Computed values

According to hybrid DFT (HSE06), perovskite calcium ruthenium trioxide has a magnetic moment of 0.4 μ_B/atom. According to HSE06+D3(BJ), the point defect Se_C (site 3 of 3) in AgC4N3 (silver tricyanomethanide) [Cm] (1 out of 16) has a calculated largest gap near E_F of 1.835 eV and a calculated energy gap between occupied and unoccupied states of 1.817 eV. At the DFT (PBEsol) level, a (010) slab of Sc3Co2Si4 [C2/m] (slab thickness = 7.8 Å) shows a D(E) averaged from about 0.2 eV below to about 0.2 eV above E_F of 0.899 states/eV per atom. At the hybrid DFT (HSE06) level, a (010) slab of Co7Ga3 [C2/m] (slab thickness = 6.0 Å) shows a calculated E_gap of 0.0 eV. According to DFT (r2SCAN), NiAg2Cu2Ir2 [Cm] has a ΔE_f of 0.4 eV per atom. At the DFT (r2SCAN) level, the point defect Sn_Zn in stannite copper zinc germanium selenide (1 out of 4) shows a substitution energy E_sub of 2.0 eV. At the HISS level, ordered Na0.5Li0.5HS [C2] shows a calculated largest gap near E_F of 5.013 eV and a calculated energy gap between occupied and unoccupied states of 5.013 eV. According to DFT (r2SCAN), the neutral point defect v_Ni in PtNiSb4 [P2/m] (calculated in a cell of 24 atoms) has an average displacement of first-nearest-neighbor atoms away from the defect site of -0.047 angstrom and a maximum atomic displacement in the host lattice of 0.125 angstrom. At the DFT (r2SCAN) level, a (100) slab of YNiSiN [P4/nmm] (slab thickness = 5.4 Å) shows an average nearest-neighbor distance ⟨d_NN⟩ of 1.983 angstrom, a z_max − z_min of the slab's atomic positions of 3.970 angstrom and a min. internuclear distance of 1.720 angstrom. At the hybrid DFT (HSE06) level, the neutral point defect v_Nb in LaNb2Ni9 [C2/m] (calculated in a cell of 36 atoms) shows a D(E) averaged from about 0.4 eV below to about 0.4 eV above E_F of 0.668 states/eV per atom. At the DFT (r2SCAN) level, BaCuAlSi2 [I-4m2] shows a D(E) averaged from about 0.2 eV below to about 0.2 eV above E_F of 0.208 states/eV per atom. At the HSE06+D3 level, a two-dimensional structure of TiP2S6 [R3] (thickness of 2 layers) shows a m_e* of 1.92 mₑ. At the DFT (LDA) level, the point defect Pt_Co in Ru3CoAl4 [P4/mmm] (1 out of 4) shows a D(E) averaged from about 0.4 eV below to about 0.4 eV above E_F of 0.663 states/eV per atom. At the DFT (PBEsol) level, Sc substituting for Zr (13-fold site) in Co2Zr3Si4 [C2/m] (1 in 9) shows a substitution energy E_sub of 0.0 eV. At the DFT (r2SCAN) level, Ge5Si [C2/m] shows a hole effective mass (harmonic mean over directions) of 0.089 mₑ. According to rev-vdW-DF2, HfZr4PtS12 [C2/m] has a m_e* of 0.70 mₑ. According to PBEsol+DMFT, Si substituting for C (site 3 of 3) in Ti4Cr2C3N3 [P3m1] (1 in 12) has a maximum long-time d-shell magnetic moment in the paramagnetic phase of 2.317 μ_B and a max. instantaneous d moment of 2.781 μ_B. At the hybrid DFT (HSE06) level, the neutral point defect v_N (site 1 of 2) in In3NPAs [Cm] (calculated in a cell of 36 atoms) shows a calculated largest gap near E_F of 0.596 eV and a calculated energy gap between occupied and unoccupied states of 0.000 eV. At the DFT (r2SCAN) level, Pd5AgSn3 [P6_3/mcm] shows a ΔE_f of -0.4 eV per atom. According to DFT (r2SCAN), ZrTa3W8 [P3m1] has a volume per atom of 18 A^3/atom. At the DFT (PBEsol) level, the point defect W_Ca in scheelite-type calcium molybdate (1 out of 4) (remark: doubtful: it includes the strain energy of another functional's geometry) shows a substitution energy E_sub of 6.7 eV. At the DFT (r2SCAN) level, Mg2GaHg5Te8 [P1] (closely spaced impurity pair) shows a minimum distance between the two gallium atoms of 4.846 angstrom. At the DFT (LDA) level, a two-dimensional structure of VPtS4 [C2/m] (number of layers: 1) shows a magnetic moment of 0.1 μ_B/atom. According to DFT (r2SCAN), a (110) slab of RuRhZnSn [F-43m] (slab thickness = 6.5 Å) has an average nearest-neighbor distance ⟨d_NN⟩ of 2.632 angstrom, a z_max − z_min of the slab's atomic positions of 4.652 angstrom and a min. internuclear distance of 2.587 angstrom. At the r2SCAN+SOC level, a neutral Ca vacancy in CaPt3P [C2/m] (30-atom cell, from the pure elements) (remark: doubtful: it includes the strain energy of another functional's geometry) shows a defect formation energy of 4.0 eV. At the DFT (PBEsol) level, Ru substituting for Si in ilmenite-type ZnSiO3 [R-3] (1 in 8) shows a net μ_spin per cell of 2 μ_B and a maximum site-projected spin moment of 1.167 μ_B. According to DFT (r2SCAN), IrBiSb [P2_1/c] has a min. internuclear distance of 2.611 angstrom. According to DD-r2SCANH, the point defect Te_Hf in tetragonal strontium hafnate (doped with 12.5% tellurium) (remark: doubtful: the cell's symmetry or starting geometry may have kept it from a lower structure) has a calculated largest gap near E_F of 4.209 eV and a calculated energy gap between occupied and unoccupied states of 4.209 eV. When undoped SrHfO3 (cubic perovskite, Pm-3m) is measured, the band gap is 6.1 eV. According to DFT (r2SCAN), a (010) slab of Y6Bi3TeSe2 [C2/m] (slab thickness = 19.2 Å) has an average nearest-neighbor distance ⟨d_NN⟩ of 2.976 angstrom, a z_max − z_min of the slab's atomic positions of 18.01 angstrom and a min. internuclear distance of 2.857 angstrom. At the mBEEF level, Ca2AgIn [Fm-3m] shows a D(E) averaged from about 0.4 eV below to about 0.4 eV above E_F of 0.600 states/eV per atom. According to optB88-vdW, the neutral point defect v_Te (site 3 of 3) in ordered ZnS0.375Se0.25Te0.375 [Pm] (supercell size: 32 atoms, reference: pure elements) (remark: doubtful: it includes the strain energy of another functional's geometry) has a defect formation energy of 2.1 eV. According to vdW-DF-cx, the (100) surface of Pd8AuIn2 [C2/m] (13.4 Å film) (remark: doubtful: it includes the strain energy of another functional's geometry) has a surface formation energy of 1.8 J m⁻².